Simulation summary

BeCu2SiTe4 (space group I-42m), Li substitutional on Be / r2SCAN+rVV10 with HSE06 band edges / transition level above valence band (0/-1) 0.04 eV / transition level below conduction band (0/-1) 0.78 eV
Cs(NH3)OH (space group P21/c), (011) surface, ending in H over 2 H (out of 3 H), H (out of 3 H) and NO / r2SCAN+rVV10 / theoretical gap at face 3.85 eV
ZnSnSb2 (space group I-42d), Al on Zn's site / HSE06 / transition level above valence band (+1/0) 0.57 eV / transition level below conduction band (+1/0) 0.00 eV
monoclinic O4SiSr2(010) slab, terminated by half a plane of Sr2O2 over Sr, from the bulk band edges / HSE06 / electron affinity -1.10 eV
K2LiGaF6 (space group Fm-3m), Ga vacancy, in the growth that favours it most / r2SCAN with HSE06 band edges (remark: further charges may be stable) / formation energy with Fermi level in mid gap -0.28 eV
UO2(SeO3) (space group P21/m), (001) surface, ending in Se over 2 O, from the bulk band edges / HSE06 / electron affinity 3.86 eV
Gd3Ir (space group Pnma), (100) surface, ending in 2 Gd over Ir / r2SCAN / tensile surface stress averaged over directions 1.7 N/m
MoSi2-type PdTi2(001) slab, terminated by Pd over Ti and, on the other side, terminated by Ti over Ti / r2SCAN / mean surface energy 1.97 J/m² / mean tensile surface stress averaged over directions 2.3 N/m
NiAs-type BiPt, dilute limit of Ga doping / r2SCAN (remark: it replaces Bi) / heat of solution at saturation 0.51 eV / change of volume -11.3 Å³ per solute atom
bixbyite In2O3 (space group Ia-3), C on O's site next to Mg on In's site / HSE06 (remark: C_O–Mg_In(+3) has rearranged away from the named sites; at or just beyond a band edge in HSE06) / transition level above valence band (+3/0) 2.91 eV / transition level below conduction band (+3/0) -0.31 eV
PdTa (space group P4/nmm), neutral Pd vacancy, Pd-rich limit / r2SCAN / formation energy 2.40 eV
Cu2MgSe3SiTe (space group Cm), P substitutional on Si, optimal growth conditions for forming the defect / r2SCAN with HSE06 band edges / formation energy with Fermi level at valence band top (charge +1) 1.03 eV / formation energy with Fermi level at valence band top (charge 0) 1.95 eV / formation energy with Fermi level at valence band top (charge -1) 3.22 eV / formation energy with Fermi level at valence band top (charge -2) 5.35 eV